DFT results

| formula | case | method | remark | ¹¹⁵In quadrupolar coupling constant C_Q [MHz] |
|---|---|---|---|---|
| InGaZnO₄ (amorphous) | In atom (bonded to 5 O at 2.06 to 2.24 Å), non-defective cell, melt-quench realization 5 | HSE06 on r²SCAN geometries | such values missed their lab check, which had only other elements; a learned potential made the glass | 337 |